First-principles data

elementary step MoOI* + * → MoO* + I* on Mo(111)
functional: harmonic transition-state theory on r2SCAN+rVV10//rev-vdW-DF2
remark: the same calculation in rev-vdW-DF2 missed its lab check on barriers
log10 of the rate constant of the forward reaction in s⁻¹ at 200 °C: 6.0
log10 of the rate constant of the forward reaction in s⁻¹ at 300 °C: 7.1
log10 of the rate constant of the forward reaction in s⁻¹ at 400 °C: 7.9
log10 k_b (s⁻¹ per site, unit coverages) at 300 °C: 6.5

elementary step CHCHC(CC)CHCHCC* + * → CCHC(CC)CHCHCC* + H* on Ru(0001)
functional: harmonic transition-state theory on optB88-vdW//rev-vdW-DF2
remark: the same calculation in rev-vdW-DF2 missed its lab check on barriers
log10 of the rate constant of the forward reaction in s⁻¹ at 200 °C: 9.6
log10 of the rate constant of the forward reaction in s⁻¹ at 300 °C: 10.3
log10 of the rate constant of the forward reaction in s⁻¹ at 400 °C: 10.8
log10 k_b (s⁻¹ per site, unit coverages) at 300 °C: 7.2

loss of one ligand from Rh(acac)2* to give Rh(acac)* + acac* on Rh(111), acac: acetylacetonate
functional: harmonic transition-state theory on RPBE//rev-vdW-DF2
remark: DFT didn't follow the whole path
log10 of the rate constant of the forward reaction in s⁻¹ at 200 °C: 5.8
log10 of the rate constant of the forward reaction in s⁻¹ at 300 °C: 7.3
log10 of the rate constant of the forward reaction in s⁻¹ at 400 °C: 8.3
log10 k_b (s⁻¹ per site, unit coverages) at 300 °C: 7.4